r2SCAN predicts that orthorhombic BaAuAl$_2$ (space group Cmcm, no. 63) has a volume of 25.4 Å³ per atom.